First-principles data

At the SevenNet-0+D3(BJ) (machine-learned potential) level, ScSb3Se3Te3 (R3m) shows an elastic constant C44 of 9.04 GPa and a Poisson's ratio (Hill average) of 0.375.

According to HSE06@PBE, wurtzite AlAs (P63mc) has a calculated smallest direct gap of 2.491 eV. In the lab, AlAs (F-43m) shows a smallest direct gap of 3.13 eV (Γ point).